{"formula": "Y4PtSn8", "sg": "Pmm2", "xc": "r²SCAN", "interband ε2 (0.5 eV)": 78, "interband ε2 (0.75 eV)": 46, "interband ε2 (1 eV)": 31, "interband ε2 (1.25 eV)": 27, "interband ε2 (1.5 eV)": 23, "interband ε2 (2 eV)": 21}